compound & system & theory & remark & result \\
\hline
gaseous GeClI2 & name: chlorodiiodogermyl radical & PBE0-D3(BJ)//ωB97X-D3(BJ) & not checked against measurements & vertical ionization energy 8.60 eV; adiabatic ionization energy 7.88 eV; adiabatic electron affinity (EA_a) 3.69 eV \\
gaseous SnMe3(NEt2) & name: (diethylamido)trimethyltin & PBE0-D3(BJ)//ωB97X-D3(BJ) & not checked against measurements & vertical ionization energy 7.24 eV; adiabatic ionization energy 6.71 eV \\
gaseous ZnCl(dmp) & name: chloro(3-dimethylaminopropyl)zinc & B2GP-PLYP-D3(BJ)//ωB97X-D3(BJ) & not checked against measurements & vertical ionization energy 8.73 eV; adiabatic ionization energy 7.89 eV \\
gaseous GaEt2 & name: diethylgallium & B2GP-PLYP-D3(BJ)//ωB97X-D3(BJ) & not checked against measurements & vertical ionization energy 6.75 eV; adiabatic ionization energy 5.73 eV; vertical electron affinity (VEA) 0.62 eV; adiabatic electron affinity (EA_a) 1.00 eV; VDE of the anion 1.26 eV \\